transition-state theory on r²SCAN+rVV10 (no better than guessing on published processes) gives the initial uptake of MoO2Cl2 after the inhibitor 3-hexyne (100 Pa; a full layer wherever it stays) on bare Cu(111) surface relative to amorphous HfO₂ with 6.7 OH nm⁻² (partial pressure of the precursor: 10 Pa) (remark: this method missed its lab check on sticking probabilities; first steps on ideal surfaces, not a film's selectivity; one patch of a glass that a learned potential made; this approach missed its lab check on selectivity; uptake on Cu(111) is rough) a log10[uptake rate on Cu(111) / uptake rate on HfO₂] at 250 °C of 0.0.